DFT results

According to PW91, ZrNb5C6 (space group C2/m) has an energy of formation of -0.70 eV per atom.
According to PET-OMat-S (machine-learned potential), CaZn2 (space group No. 74) has an energy of formation of -0.30 eV per atom. In the lab, it shows a formation enthalpy of -22.5 kcal/mol (298 K).